Computed values

| Formula | System | Method | Remark | Result |
|---|---|---|---|---|
| methylated amorphous SiO2 (a model of SiOCH), with 2.8 Si-CH3 and 1.4 OH per nm² | reaction O-H* + Si3H8 → O-SiH(SiH3)2* + H2, 1.45 nm² cell | rev-vdW-DF2//r2SCAN+rVV10 | r2SCAN+rVV10 missed its lab check on barriers; one patch of a glass that a learned potential made; the slab may have a lower form | activation barrier (from the adsorbed state) 1.59 eV; transition-state energy (relative to the separated reactants) 1.09 eV |
| H-covered Si(001)-2×1 with rebonded SB steps | reaction Ge2H6(g) + H* → GeH3* + GeH4(g) (exchange with a surface group; the molecule's Ge atom gives one of its own H atoms to the leaving group, and takes the surface's) at a surface Si atom that is rebonded to a step, 4.73 nm² cell | r2SCAN+rVV10 | not checked against measurements; the saddle covers only part of the step | activation barrier (from the adsorbed state) 1.54 eV; transition-state energy (relative to the separated reactants) 1.18 eV; reverse barrier (from the adsorbed products) 1.54 eV; overall barrier (largest rise from any state to a later one, desorption included) 1.54 eV |